DFT results

Q: What does r²SCAN+rVV10 give for the reaction B-O + HF → B-F + H-O of one molecule with one B-O bond in borophosphosilicate glass with three B and two P to 14 Si (modelled as Si28B6P4O75) (at one 1.36 Å bond picked as typical, with the attacked B bonded to 3 O, and the leaving O to 1 B and 1 Si at an angle of 124° to the bond, with the molecule beside it, before it reacts) (remark: the glass is a bond-switching model)?
A: The distance from the attacked B to the leaving O is 1.38 Å, the distance from the attacked B to the molecule's F is 3.08 Å, the distance from the molecule's F to the transferred H is 0.95 Å and the distance from the leaving O to the transferred H is 1.81 Å.

Task: estimate the r²SCAN+rVV10 result for the reaction B-O + HF → B-F + H-O of one molecule with one B-O bond in borosilicate glass with four B to 15 Si (modelled as Si30B8O72) (at one 1.36 Å bond picked as typical, with the attacked B bonded to 3 O, and the leaving O to 1 B and 1 Si at an angle of 143° to the bond, in the product) (remark: the glass is a bond-switching model).
Answer: distance from the attacked B to the leaving O 2.18 Å, distance from the attacked B to the molecule's F 1.36 Å, distance from the molecule's F to the transferred H 2.56 Å and distance from the leaving O to the transferred H 0.97 Å